Calculated properties

| Crystal | Symmetry | Method | Result |
|---|---|---|---|
| Mn₂NbGa | No. 123 | r2SCAN meta-GGA | shortest Mn–Ga distance 2.69 Å; shortest Mn–Nb distance 2.69 Å |
| Zr₂ZnSi₂ | No. 12 | r2SCAN meta-GGA | smallest silicon–silicon separation d_min 2.39 Å; shortest Zn–Si distance 2.41 Å; shortest Zr–Si distance 2.75 Å |
| Hg₃PaSe₂Br₆ | No. 12 | r2SCAN+rVV10 | shortest Hg–Se distance 2.51 Å; shortest Pa–Br distance 2.70 Å |
| Na₂TlGa₃I₆ | No. 12 | r2SCAN+rVV10 | shortest Ga–I distance 3.12 Å; shortest Na–I distance 3.17 Å; shortest Tl–I distance 3.39 Å |
| La₂AgGa₁₀ | No. 139 | r2SCAN meta-GGA | smallest gallium–gallium separation d_min 2.45 Å; shortest Ag–Ga distance 2.63 Å; shortest La–Ga distance 3.32 Å |
| ScGa₂ | No. 191 | r2SCAN meta-GGA | smallest gallium–gallium separation d_min 2.46 Å; shortest Sc–Ga distance 2.97 Å |
| Rb₂OsF₆ | No. 139 | r2SCAN meta-GGA | shortest Os–F distance 1.91 Å; shortest Rb–F distance 3.02 Å |
| NaNp₂F₇ | No. 12 | r2SCAN meta-GGA | shortest Np–F distance 2.24 Å; shortest Na–F distance 2.49 Å |
| Nb2Co6B | Fm-3m | r2SCAN meta-GGA | shortest Co–B distance 1.92 Å; shortest Nb–Co distance 2.61 Å |
| Zr₅SiSb₃ | No. 193 | r2SCAN meta-GGA | shortest Zr–Si distance 2.68 Å; smallest zirconium–zirconium separation d_min 2.92 Å; shortest Zr–Sb distance 2.98 Å |
| Y₂CoPd | No. 123 | r2SCAN meta-GGA | shortest Y–Co distance 2.95 Å; shortest Y–Pd distance 3.02 Å |
| MgCu₄Au₅ | No. 123 | r2SCAN meta-GGA | shortest Cu–Au distance 2.66 Å; shortest Mg–Au distance 2.81 Å |
| CaLaAg₂ | No. 123 | r2SCAN meta-GGA | shortest Ca–Ag distance 3.23 Å; shortest La–Ag distance 3.27 Å |
| C₄H₁₄CaN₂O₇ | No. 2 | r2SCAN+rVV10 | shortest O–H distance 0.98 Å; shortest N–H distance 1.01 Å; shortest C–H distance 1.09 Å; shortest C–O distance 1.25 Å; shortest Ca–O distance 2.40 Å |
| Fe(N₂H₅)₂(SO₄)₂ | No. 2 | r2SCAN+U+rVV10 | shortest N–H distance 1.02 Å; shortest S–O distance 1.48 Å; shortest Fe–O distance 2.10 Å |
| RaFe2Cl8 | P-1 | r2SCAN+U+rVV10 | shortest Fe–Cl distance 2.19 Å; shortest Ra–Cl distance 3.23 Å |
| PS₅Cl | No. 1 | r2SCAN+rVV10 | shortest P–S distance 1.92 Å; smallest sulfur–sulfur separation d_min 2.04 Å; shortest P–Cl distance 2.05 Å |
| K₃GdSb₂O₆ | No. 164 | r2SCAN meta-GGA | shortest Sb–O distance 1.93 Å; shortest Gd–O distance 2.29 Å; shortest K–O distance 2.85 Å |
| Ni2Rh3Cu | C2/c | r2SCAN meta-GGA | shortest Rh–Cu distance 2.54 Å; shortest Ni–Rh distance 2.56 Å |
| Mg₂Pt | No. 140 | r2SCAN meta-GGA | shortest Mg–Pt distance 2.71 Å |
| CaPd₆Bi₂ | No. 164 | r2SCAN meta-GGA | shortest Pd–Bi distance 2.67 Å; smallest palladium–palladium separation d_min 2.72 Å; shortest Ca–Pd distance 3.10 Å |
| Y6BiSe4 | Cmcm | r2SCAN+rVV10 | shortest Y–Se distance 2.78 Å; shortest Y–Bi distance 3.10 Å |
| K₅SiO₄(OH) | No. 12 | r2SCAN meta-GGA | shortest H–O distance 0.96 Å; shortest Si–O distance 1.65 Å; shortest K–O distance 2.59 Å |
| La₂SI₂ | No. 166 | r2SCAN+rVV10 | shortest La–S distance 2.90 Å; shortest La–I distance 3.27 Å |